Simulation summary

r2SCAN meta-GGA gives Ta2V2WMn (P4mm) an E_f of -0.04 eV per atom. r2SCAN meta-GGA gives Mg2ScAu (P4mm) a volume of 20.5 Å^3/atom. DFT (PBEsol) gives LaIr5Al2 (I4/mmm) a density of states within about 0.2 eV of the Fermi energy of 0.520 states/eV per atom, a Hill shear modulus of 111.3 GPa, a polycrystalline Young's modulus (Hill) of 285.2 GPa, a second-order elastic constant C11 of 351.3 GPa, a second-order elastic constant C12 of 143.8 GPa and a second-order elastic constant C13 of 156.6 GPa. DFT (PBEsol) predicts that Sr2Se3 (I41md) (under 2 GPa pressure) has a lowest optical phonon frequency at Γ (imaginary shown as negative) of 25.66 cm^-1.